DFT results

Crystal  Space group  Functional  Electron λ_mfp(300 K) [nm]  Resistivity due to electron-phonon scattering at 300 K [μΩ·cm]
Sc4TiN5  #139  phonons alone in r²SCAN, at 300 K  10.5  30.69
Zr3O  #167  phonons alone in r²SCAN, at 300 K  6.2  57.49